Computed values

Compound, Space group, Functional, Remark, Calculated energy band gap [eV], experiment
PtVO4, "I4_1md, #109", HSE06, -, 2.10, -
RuB26N27, "Cm, #8", r²SCAN+rVV10, -, 1.00, -
BaTiF6, "R-3m, #166", r2SCAN, -, 5.05, -
HgCd2O3, "R-3m, #166", an optimally tuned hybrid with spin-orbit coupling, -, 1.44, -
pyrochlore Cd2Ta2O7, -, HSE06, -, 3.66, band gap = 3.35 eV
SmAg4Cd, F-43m, r2SCAN, 4f levels left out, 0.00, -
Ni2Sn, "P6_3/mmc, #194", BEEF-vdW, -, 0.00, -
Mg7Cd8GeSe8S8, "Cm, #8", HSEsol, -, 2.18, -